First-principles data

Calculations on intermetallic NaTlBi4 [Cmcm, orthorhombic] with r2SCAN+rVV10 yield a bulk modulus K of 35 GPa.

With r2SCAN+rVV10, we obtain for a (100)-oriented surface of lanthanum chromium antimonide LaCrSb3 [Pbcm, orthorhombic] a surface energy σ of 1.0 J m-2.

Calculations on the potassium magnesium fluoride K3Mg2F7 [I4/mmm, tetragonal] with HSE06 hybrid DFT yield a calculated smallest valence-to-conduction band separation at the same k-point of 9.32 eV.

With HSE06 hybrid DFT, we obtain for the sodium holmium telluride NaHoTe2 [R-3m, rhombohedral] (remark: 4f levels left out) a calculated smallest valence-to-conduction band separation at the same k-point of 3.03 eV and a calculated band gap with SOC of 1.49 eV.

Calculations on intermetallic Ca4CuGa3 [Amm2, orthorhombic] with r2SCAN+rVV10 yield a calculated band gap of 0.0 eV.

Calculations on Y4TiN5 [I4/mmm] with r2SCAN meta-GGA yield a bulk modulus K of 176 GPa.

Calculations on the GeNSc2 (10-10) surface [P63/mmc, hexagonal] with RPBE yield a RPBE adsorption energy of O of -1.344 eV.

Calculations on Zn4SeS3 [P-43m] with r2SCAN meta-GGA yield a shear modulus μ of 34 GPa and a Young's modulus E of 89 GPa.

Calculations on the lithium cadmium chloride Li2CdCl4 [Imma, orthorhombic] with HSE06 hybrid DFT yield a calculated smallest valence-to-conduction band separation at the same k-point of 5.17 eV.

Calculations on the ytterbium aluminum boride YbAlB4 [Pbam, orthorhombic] with DFT (PBEsol) yield a total magnetic moment per atom of 0.0 μB/atom.

Calculations on the β-Cu2O7V2 (011) surface with r2SCAN+U+rVV10 yield a surface energy σ of 0.7 J m-2.

Calculations on the sodium phosphide NaP [P212121, orthorhombic] with r2SCAN meta-GGA yield a total magnetic moment per atom of 0.0 μB/atom.

Calculations on GaGeHSr [P3m1, trigonal] with HSE06 hybrid DFT yield a calculated smallest valence-to-conduction band separation at the same k-point of 1.38 eV.

With r2SCAN meta-GGA, we obtain for intermetallic Ta4Tc [R-3m, rhombohedral] (remark: 60% if the elements aren't told apart) a Wulff area fraction of the main facet family of 32 %.

With HSE06 hybrid DFT, we obtain for Ca2Ga2S3Se2 [P-3m1, trigonal] a volume per atom of 25 Å^3/atom.

With r2SCAN+rVV10, we obtain for the scandium carbide Sc4C5 [Pbam, orthorhombic] a theoretical density of 3.47 g/cm³, an E_hull (compound itself excluded from the hull) of 22 meV/atom, a cohesive energy of the solid of 6.72 eV atom⁻¹ and a D(EF) of 0.31 per eV per atom.